| Crystal | Space group | Theory | Result |
|---|---|---|---|
| ZnCu₂In₂S₅ | P1, no. 1 | HSE | calculated Eg 0.99 eV |
| Mg₂Cd₂Zn₃S₇ | Cm, no. 8 | r²SCAN | orientationally averaged effective hole mass (harmonic average) 0.526 m_0 |